Computed values

We ran HSE06 on r2SCAN+rVV10 geometries on a free-standing (001) slab of monoclinic (P21/c) ZrO2 with 6 cation layers (with 4 H2O taken up on each face per 27 Å² cell) (remark: not checked against measurements; some molecules are loosely bound and turn easily; sensitive to the arrangement of H) and found that its absolute vacuum-level difference between the two surfaces is 0.01 eV and its shift in bulk-based ionization potential from the bare-slab value (averaged over both surfaces) is -0.77 eV.
We ran r2SCAN+rVV10 on a slab model of the tetragonal HfO2 (110) surface (P42/nmc, free-standing, 6 cation layers) (indexed on a 3.6 × 3.6 × 5.2 Å cell, with 2 H2O taken up on each face per 26 Å² cell) (remark: not checked against measurements; it may have no barrier to the lower form; sensitive to the arrangement of H; only metastable) and found that its absolute vacuum-level difference between the two surfaces is 0.00 eV.